Calculated properties

formula; symmetry; case; functional; remark; substitutional energy [eV]
orthorhombic C2A (Ca2Al2O5); No. 46; Ga atom occupying an Al lattice site (6-fold site), 1 in 8; MS-B86bl; doubtful: it includes the strain energy of another functional's geometry; 3.07
orthorhombic nickel trialuminide (NiAl3); No. 47; Zn atom occupying a Ni lattice site, 1 in 8; DFT-r2SCAN; doubtful; 1.24
W2MoVS8; Imm2; P substituting for S (site 3 of 4), 1 in 16; HSE06+D3(BJ); doubtful: the cells may differ in a second way, such as a distortion that only some of them made, so their differences needn't come from the stated change; 2.16
tetragonal Cd2Hg2SeTe3; No. 115; Ga atom occupying a Hg lattice site, 1 in 8; PET-OMat-S (machine-learned potential); -; -0.27
tetragonal SnGe5Si2; No. 82; Al atom occupying a Sn lattice site, 1 in 5; PET-OMAD-S (machine-learned potential); -; -0.07
monoclinic In3Ga2P2Sb3; No. 5; Zn atom occupying a Ga lattice site, 1 in 6; DFT-HSE06; -; 0.85
Ti5Ga2Sn; Fmmm; Al substituting for Sn, 1 in 4; DFT (LDA); doubtful: it includes the strain energy of another functional's geometry; 0.55
tetragonal Cs2SnBr2Cl4; No. 139; I atom occupying a Br lattice site, 1 in 8; r²SCAN+D3(BJ); doubtful: it includes the strain energy of another functional's geometry; 0.59
rhombohedral Sb; R-3m; Ni substituting for Sb, 1 in 32; AM05; doubtful: it includes the strain energy of another functional's geometry; 0.97
tetragonal Zr2NbPt9; No. 123; Zn atom occupying a Pt lattice site (site 2 of 4), 1 in 18; DFT-PBEsol; -; 1.73
tetragonal Mg2TiIr5B2; No. 127; Pt atom occupying an Ir lattice site (4-fold site), 1 in 20; r²SCAN+SOC; doubtful: it includes the strain energy of another functional's geometry; 0.14
cubic Mg4LaY; No. 216; Ca atom occupying an Y lattice site, 1 in 8; r²SCAN+SOC; -; -0.06
LiNbO3-type zinc metagermanate; No. 161; Ta atom occupying a Ge lattice site, 1 in 8; DFT-HSE06; -; -2.37
rhombohedral LaPt4Al3; No. 166; Zn atom occupying an Al lattice site (8-fold site), 1 in 21; DFT-HSE06; -; 1.16
orthorhombic Y4AsSb3; No. 65; Sn atom occupying an As lattice site, 1 in 4; DFT (LDA); doubtful: it includes the strain energy of another functional's geometry; 1.98
Zn3Ga2Ge3N8; P-4; As substituting for N (next to 1 Ga, 2 Ge and 1 Zn), 1 in 16; DFT-HSE06; doubtful: it includes the strain energy of another functional's geometry; 2.84
monoclinic Cd4ZnSTe4; No. 8; As atom occupying a Te lattice site (site 2 of 4), 1 in 12; vdW-DF3-opt2; doubtful: it includes the strain energy of another functional's geometry; 1.29
gahnite (zinc aluminate); -; H atom occupying an O lattice site, 1 in 16; DFT-HSE06; doubtful: it includes the strain energy of another functional's geometry; 7.68
CsCl-type VRu; -; Si atom occupying a vanadium lattice site, 1 in 16; DFT-HSE06; -; -2.29
monoclinic wolframite scandium orthoniobate; -; Na atom occupying a Nb lattice site, 1 in 4; DFT-PBEsol; -; 12.79
monoclinic Hg2Zn3Se5; No. 8; Cd atom occupying a Zn lattice site (site 1 of 3), 1 in 9; DFT-PBEsol; -; 0.12
tetragonal YRu2Ga2B; No. 123; Mn atom occupying a Ru lattice site, 1 in 8; r²SCAN+rVV10; -; 1.06
trigonal VPt3S8; No. 164; Ta atom occupying a Pt lattice site (site 1 of 2), 1 in 9; DFT-r2SCAN; doubtful: it includes the strain energy of another functional's geometry; -1.14
cubic PdCuAl2; No. 225; Co atom occupying a Pd lattice site, 1 in 8; rMS-RPBEl; doubtful: it includes the strain energy of another functional's geometry; 0.92